Within HSE, Pb2Ge2STe3 [R3m] (+3.6% biaxial strain in the (0001) plane, other dimensions held) is found to have a mean distance to the nearest neighbour of 2.944 Å, a shortest distance from S to its first shell of neighbours of 2.858 Å and a longest distance from S to its first shell of neighbours of 3.185 Å.
Within GGA-PBEsol, In1 O6 Sc1 Zn3 [R3m] is found to have a volume of 12.3 Å³/atom.
Within GGA-PBEsol, La4N2Te3 [C2/c] is found to have a volume of 27.8 Å³/atom.
LiAt [F-43m] was studied in HSE (remark: without LO-TO splitting), where its highest zone-center phonon equals 243 cm-1.